Simulation summary

* Cu (111) [Fm3̄m] covered by TiSe (101̄0) [P6₃/mmc]: r2SCAN+rVV10 W_sep 1.67 J m⁻², shortest distance across the interface 2.29 Å, interfacial contact potential -0.80 eV
* SrBiO₃ (101̄) [P2₁/c] with a TaB₂ (101̄1) [P6/mmm] overlayer: r2SCAN+rVV10 with HSE06 band edges (remark: this method failed a lab check: a barrier's change between two metals on one substrate) n-type Schottky barrier height -0.26 eV, p-type Schottky barrier height 1.35 eV
* CuBr (110) [F4̄3m] with a CuGaSe₂ (110) [I4̄2d] overlayer: r2SCAN+rVV10 (remark: this method missed its lab check) valence-band edge of CuGaSe₂ above that of CuBr -0.14 eV, conduction-band edge of CuGaSe₂ above that of CuBr -0.43 eV
* substitutional Al on Ge or Si sites at the Si₀.₅Ge₀.₅/Si(110) interface, 1.19×10¹⁴/cm²: DFT-HSE06 (remark: the alloy is an ordered stand-in) energy difference ΔE for Si-site substitution in bulk-like Si, measured from the main interface site 0.32 eV, relative energy (Si site in the 2nd atomic layer of Si₀.₅Ge₀.₅ vs. main interface site) 0.00 eV, relative energy (Ge site in the 2nd atomic layer of Si₀.₅Ge₀.₅ vs. main interface site) 0.03 eV, energy at the Si site in bulk Si₀.₅Ge₀.₅ relative to the main interface site -0.04 eV
* NaTaO3/BaTiO3 on NaTaO3(001): a dielectric-dependent hybrid + spin-orbit coupling valence-band edge of NaTaO₃ above that of BaTiO₃ -0.729 eV, computed band gap Eg of NaTaO₃ 4.481 eV, computed band gap Eg of BaTiO₃ 3.199 eV
* Au5Sn on AlGaAs2(110): DFT-r2SCAN interface energy 0.47 J m⁻²
* amorphous Al₀.₆Ta₀.₄O₁.₉/single-layer MoS₂ insulator-semiconductor interface: r2SCAN with hybrid band edges (remark: a learned potential made the glass; this method failed its lab check) CBO (Al₀.₆Ta₀.₄O₁.₉ relative to MoS₂) 1.763 eV, VBO (barrier for holes) 2.636 eV
* HfZrO₄ (001) [P2₁] [ferroelectric hafnia (100)] with a KLaO₂ (101̄4) [R3̄m] overlayer: r2SCAN+rVV10 with HSE06 band edges valence-band edge of KLaO₂ above that of HfZrO₄ 1.11 eV, conduction-band edge of KLaO₂ above that of HfZrO₄ 0.52 eV
* film of ScPd₂Ga on β-Ga₂O₃ (2̄01): DFT-r2SCAN interface energy -1.43 J m⁻²
* HfO₂ (101) [P4₂/nmc] covered by PtSi (100) [Pnma]: r2SCAN+rVV10 (remark: this method failed a lab check: work of separation) W_sep 1.90 J m⁻²
* film of Cu (001) on C-terminated ζ-Fe2N-structured W₂C (110): r2SCAN+rVV10 W_sep 2.87 J m⁻², interfacial work of adhesion (bounded above by 2γ of the metal) 2.87 J m⁻², Young's contact angle 65 deg, interface spacing 1.83 Å
* film of NbO on InGaAs₂ (110): DFT-r2SCAN interface energy -0.72 J m⁻²